Computed values

[GAM] cubic Mo6IrCu in No. 200, platinum dopant on a copper site, 1 out of 4: density of states within about 0.4 eV of the Fermi level = 1.034 states/eV per atom